{"compound": "SiGe (110)/Cu₂GeSe₃ (010) heterojunction", "method": "r2SCAN+rVV10 with HSE06 band edges", "barrier height for holes going from SiGe to Cu₂GeSe₃ [eV]": 0.0840, "barrier height for electrons going from Cu₂GeSe₃ to SiGe [eV]": 0.609}
{"compound": "Si (100)/MgSe (100) heterojunction", "method": "r2SCAN+rVV10 with HSE06 band edges", "barrier height for holes going from Si to MgSe [eV]": 1.18, "barrier height for electrons going from MgSe to Si [eV]": -0.245}
{"compound": "hexagonal CdSe (112̄0)/Zn₃Mo₂O₉ (001) heterojunction", "method": "r2SCAN+rVV10 with HSE06 band edges", "barrier height for holes going from CdSe to Zn₃Mo₂O₉ [eV]": 1.32, "barrier height for electrons going from Zn₃Mo₂O₉ to CdSe [eV]": -1.63}
{"compound": "rhombohedral Al₂O₃ (0001)/rhombohedral Ga₂O₃ (0001) heterojunction", "method": "r2SCAN+rVV10 with HSE06 band edges", "barrier height for holes going from Al₂O₃ to Ga₂O₃ [eV]": -0.0660, "barrier height for electrons going from Ga₂O₃ to Al₂O₃ [eV]": 3.50, "experiment": "the interface of Al2O3 with Ga2O3: valence band offset 0.86 eV (Al2O3's edge is the higher, single crystal, Al2O3 by PVD, XPS Kraut method); the interface of Ga2O3 with Al2O3: conduction band offset 1.65 eV (Al2O3's edge is the higher, film on (-201) Ga2O3, XPS)"}